Computed values

* CdZnLa₂Cs₂Te₆ (Amm2): PBEsol calculated electronic band gap 1.60 eV